DFT results

Calculations on the recoil ejection of HfCl from the surface of rearranged form of bare monoclinic HfO2(001), then modified (added HCl: 2.8 per nm²) (kick along the outward normal to the group HfCl as a whole, which has 5 Hf-O bonds to the surface and whose Hf lies 2.05 Å below the highest atom, 1.06 nm² cell at 0 K, one trajectory after a recoil of 17.85 eV, the departing fragment being the kicked atoms with any ligands that hung on them, less any that have broken away) with r2SCAN molecular dynamics yield a rise of the departing fragment (at 13.3 fs) of 0.52 Å, a rise of the departing fragment (at 26.8 fs) of 1.03 Å, a rise of the departing fragment (at 41.8 fs) of 1.54 Å, a rise of the departing fragment (at 56.8 fs) of 2.02 Å, a rise of the departing fragment (at 74.8 fs) of 2.52 Å and a rise of the departing fragment (at 95.8 fs) of 3.02 Å. With r2SCAN+rVV10, we obtain for a polar Pca2_1 Hf0.5Zr0.5O2(111) slab between the (0001) faces of two rhenium electrodes shorted together (6 cation planes thick, ordered alloy, hcp Re strained to fit the film, abrupt single-domain model, polarization counted from cubic fluorite, at the interface that the polarization points toward) (remark: not checked against measurements) an areal density of contacts from the film's O to the electrode's Re of 6.6 per nm², a shortest length of contacts from the film's O to the electrode's Re of 2.07 Å, a mean length of contacts from the film's O to the electrode's Re of 2.13 Å, an areal density of contacts from the film's Hf to the electrode's Re of 13.3 per nm², a shortest length of contacts from the film's Hf to the electrode's Re of 2.98 Å and a mean length of contacts from the film's Hf to the electrode's Re of 3.35 Å. With HISS, we obtain for a Ge(Al) center in alpha-aluminum(III) oxide in No. 167 (spin-polarized, total moment 1 μB at charge state 0 and 0 μB at charge state -1) (remark: one charge is never the lowest (negative U); such values missed their lab check) a relaxation energy (charge 0, from the geometry of charge -1) of 1.80 eV, a Huang Rhys factor (charge 0, from the geometry of charge -1) of 30, an effective phonon energy (charge 0, along the 0/-1 configuration coordinate) of 53 meV, a relaxation energy (charge -1, from the geometry of charge 0) of 1.96 eV, a Huang Rhys factor (charge -1, from the geometry of charge 0) of 34 and an effective phonon energy (charge -1, along the 0/-1 configuration coordinate) of 52 meV. Calculations on the short-circuited RuO2(101)/wz-AlN(0001)/RuO2(101) heterostructure with each electrode terminated by its O plane (8 cation planes thick, rutile RuO2 strained to fit the film, single domain, polarized from bottom to top, with one N vacancy in the outermost layer at the bottom interface, one per 50 Å², neutral cell) with RPBE on r2SCAN+rVV10 geometries (remark: not checked against measurements; an electrode reconstructed; the defect may be spread over several sites) yield a vacancy formation energy (relative to N2 at 0 K, uncorrected) of -1.99 eV.